We ran DFT (r2SCAN) on TiCo3Al2 (P4/mmm) (remark: doubtful; without LO-TO splitting) and found that its highest zone-center phonon is 384 cm⁻¹.
When tetragonal Ba2Ag4InSn3 (P-4m2, No. 115) is calculated with hybrid DFT (HSE06) (remark: without LO-TO splitting), the highest zone-center phonon is 148 cm⁻¹.
When Si2GeSn (Pmm2) is calculated with PET-OMAD-S (machine-learned potential) (remark: without LO-TO splitting), the highest zone-center phonon is 448 cm⁻¹.
When Cu4Ba2SrCaBi4 (C2/m) is calculated with SevenNet-0 (machine-learned potential) (remark: without LO-TO splitting), the highest zone-center phonon is 145 cm⁻¹.